| Crystal | Case | Functional | Remark | Result |
|---|---|---|---|---|
| H loss from cyclo[CH2CH2CH2CH2CH2]* to the surface, giving cyclo[CH2CH2CH2CH2CH]* + H*, on Ru(0001) | - | r2SCAN+rVV10//rev-vdW-DF2 | the same calculation in rev-vdW-DF2 missed its lab check | activation barrier from the adsorbed reactant 0.63 eV; energy of the transition state relative to the gas-phase reactant -0.16 eV |
| SiCl2F2* → SiClF2* + Cl* on the Si-terminated tetragonal WSi2(112) surface | - | harmonic transition-state theory on RPBE//rev-vdW-DF2 | the saddle is mainly another motion than the bond's breaking; the reactant is unbound in this method, so this means little | log10 of the forward rate constant in s⁻¹ (200 °C) 5.1; log10 of the forward rate constant in s⁻¹ (300 °C) 6.3; log10 of the forward rate constant in s⁻¹ (400 °C) 7.2 |
| SiHBr2 adsorbed on Si-terminated TiSi(210) (axes b < c < a) | - | rev-vdW-DF2 | - | shortest bond from adsorbate Br to surface Ti 2.64 Å; shortest bond from adsorbate Si to surface Ti 2.48 Å; longest Br-Si bond length within the adsorbate 2.47 Å; Si-H bond length within the adsorbate 1.51 Å |
| amorphous InGaZnO4 cooled from the melt at 270 K/ps | Ga atom (bonded to 4 O; 3.50 Å from the defect) at an O vacancy holding two H (charge +2; as one H on metal and a hydroxyl; the missing O was bonded to 2 In and 1 Ga; nearest metals Ga at 1.8 Å, In at 2.4 Å, Zn at 2.9 Å, In at 3.0 Å and In at 3.7 Å) | r²SCAN | such values missed their lab check; a learned potential made the glass | quadrupole coupling C_Q of ⁷¹Ga 22.2 MHz; field-gradient asymmetry η 0.53 |
| Al(CH3)2Cl2/IrAl(110) with mixed Al/Ir termination | - | rev-vdW-DF2 | this method missed its lab check; some starts fell apart, so it may be short-lived | formation energy (against Al(s), CH4(g), HCl(g) and H2(g)) -2.24 eV |
| the reaction SiH2F2* → SiHF2* + H* on Si-terminated C54-TiSi2(111) | - | harmonic transition-state theory on rev-vdW-DF2 | this method missed its lab check on barriers; the path may rise further; only an estimate, as no saddle converged | log10 of the forward rate constant in s⁻¹ (200 °C) 11.4; log10 of the forward rate constant in s⁻¹ (300 °C) 11.6; log10 of the forward rate constant in s⁻¹ (400 °C) 11.7; log10 of the backward rate constant in s⁻¹ (300 °C, per site at unit coverages) 9.1; log10 of the reaction probability per collision from the gas (300 °C) -1.1 |
| initial complex formed between IrCl(CO)2 and HCl in the gas phase before the oxidative-addition step that yields IrHCl2(CO)2 | singlet | ωB97X-D3(BJ) | - | Cl-H distance (bond that the reaction breaks) 1.33 Å; Cl-H Mayer bond order (bond that the reaction breaks) 0.83; Ir-Cl distance (bond that the reaction forms) 2.44 Å; Ir-Cl Mayer bond order (bond that the reaction forms) 0.42; Ir-H distance (bond that the reaction forms) 2.58 Å; Ir-H Mayer bond order (bond that the reaction forms) 0.00 |
| amorphous In-Ga-Zn oxide (In:Ga:Zn = 4:2:3) | O atom (bonded to 3 In and 1 Ga; 3.78 Å from the defect) at an O vacancy (charge 0; the missing O was bonded to 3 In and 1 Zn; nearest metals In at 1.7 Å, In at 2.1 Å, Zn at 2.4 Å, In at 2.7 Å and Zn at 3.1 Å) | HSE06 on r2SCAN geometries | such values missed their lab check; a learned potential made the glass; it may ionize in a larger cell | quadrupole coupling C_Q of ¹⁷O 3.13 MHz |